First-principles data

When the reaction TiI4* → TiI3* + I* on Si-terminated C54-TiSi2(111) precovered with 10.3 Cl per nm² (1.36 nm² cell) is calculated with rev-vdW-DF2 (remark: the layer has a lower arrangement that the search missed; the surface itself rearranges; counts from the reactant's rearranged layer; the top may be too high, as its layer is in a higher form than the reactant's; may include a further rebuilding of the surface), the stretched Ti-I bond length in the TS geometry (bond breaking) is 3.00 Å, the transition-state imaginary-mode wavenumber with immobile slab atoms, sign dropped is 22 cm^-1, the net Bader charge on the adsorbate in the activated complex is 0.22 e and the ZPE correction to Ea,fwd is -0.01 eV. We ran rev-vdW-DF2 on the reaction TiI4* → TiI3* + I* on Si-terminated TiSi(210) (axes b < c < a) and found that its stretched Ti-I bond length in the TS geometry (bond breaking) is 3.19 Å, its transition-state imaginary-mode wavenumber with immobile slab atoms, sign dropped is 34 cm^-1, its net Bader charge on the adsorbate in the activated complex is -0.74 e and its ZPE correction to Ea,fwd is -0.01 eV. When Ti(NH3)I4(ads) → Ti(NH3)I3(ads) + I(ads) on TiN(100) with mixed N/Ti termination is calculated with rev-vdW-DF2, the stretched Ti-I bond length in the TS geometry (bond breaking) is 4.12 Å, the transition-state imaginary-mode wavenumber with immobile slab atoms, sign dropped is 30 cm^-1, the net Bader charge on the adsorbate in the activated complex is -0.75 e and the ZPE correction to Ea,fwd is 0.00 eV. We ran rev-vdW-DF2 on the surface reaction TiI4* + AlCl2* → AlCl2I* + TiI3* on the Al-terminated γ-TiAl(110) surface (remark: DFT didn't follow the whole path) and found that its stretched Ti-I bond length in the TS geometry (bond breaking) is 2.73 Å, its I-Al bond length in the transition state (forming bond) is 4.42 Å, its transition-state imaginary-mode wavenumber with immobile slab atoms, sign dropped is 21 cm^-1, its net Bader charge on the adsorbate in the activated complex is -1.63 e and its ZPE correction to Ea,fwd is -0.01 eV.